crystal	space group	system	theory	remark	result
tetragonal Ir3PtGa4 intermetallic	P4/mmm	(110) surface plane, film 4.1 angstroms in thickness	HISS	doubtful: it includes the strain energy of another functional's geometry	surface energy 2.02 J/m2
tetragonal LaSc2Ni intermetallic	P4/mmm	nickel-site manganese (Mn(Ni)), substituted fraction x = 1/8	DFT-HSE06	-	substitution energy 2.61 eV
monoclinic In3Se2S2(110) surface	C2/m	film 11.1 angstroms in thickness	PBEsol+D3(BJ)	-	work function 5.16 eV
monoclinic Na2AgTl3S6 (sodium silver thallium sulfide)	C2/m	-	DFT-HSE06	doubtful	mean electron effective mass 0.48 m_e